DFT results

We ran r2SCAN on a random alloy of Cu2Cd0.75Mg0.25SiSe4 (Pmn21) and found that its E_mix is 0.2 meV per atom, its regular solution parameter Ω is 0.010 eV per shared site, its theoretical density is 5.23 g/cm³ and its excess volume relative to Vegard's law is 0.0 %.